DFT results

We ran transition-state theory on RPBE with r²SCAN+rVV10's prefactor on a single hydrogen atom on the (110) face of copper (remark: the same calculation in r2SCAN+rVV10 missed its lab check on barriers) and found that its per-path rate constant for hopping in the lowest-barrier direction at 25 °C is 7.5e+10 s⁻¹, its per-path rate constant for hopping in the lowest-barrier direction at 100 °C is 2.2e+11 s⁻¹ and its per-path rate constant for hopping in the lowest-barrier direction at 250 °C is 7.7e+11 s⁻¹.